Q: What does PBEsol give for Sr2Mn4SnSi3 (Amm2)?
A: The net spin moment is 0.77 μB per atom.

Task: estimate the PET-OMat-S+D3(BJ) (machine-learned potential) result for HfSn4S8Se2 (C2/m).
Answer: volume per atom 23.2 Å3/atom

Q: What does MACE-MPA-0 (machine-learned potential) give for Ni8AuCuSn2 (P3m1)?
A: The lowest zone-centre optic mode frequency (negative when imaginary) is 41.34 cm⁻¹.

Q: What does PBEsol give for Fr2ZrH6 (P-3m1)?
A: The direction-averaged hole mass m$_h$ (harmonic mean) is 0.546 m0, the G$_H$ is 8.86 GPa, the E$_{Hill}$ is 22.00 GPa, the elastic stiffness c11 is 30.17 GPa and the elastic stiffness c12 is 10.70 GPa.